Simulation summary

* Cs2NaNF6 [Fm-3m], at a pressure of 9 GPa: r2SCAN+D4+SOC calculated bandgap 3.3 eV
* CoPtBr6 [C2/m], spins alternating (001) planes: hybrid DFT (HSE06) calculated bandgap 2.4 eV
* Sn2Si2CGe3 [Cmm2]: MS-PBEl calculated bandgap 0.0 eV
* C22H16N2 [P21/c], at a pressure of 1 GPa: HSE06+D3 calculated bandgap 2.6 eV
* SrCuBi [P-6m2]: hybrid DFT (HSE06) calculated bandgap 0.0 eV
* SrCaAuN [Cmcm]: hybrid DFT (HSE06) calculated bandgap 0.0 eV
* L12 AgCu3, cell parameters taken from PdCu3: optB86b-vdW calculated bandgap 0.0 eV
* Ru3CoNiGa5 [P4mm], at 8 GPa: HSEsol calculated bandgap 0.0 eV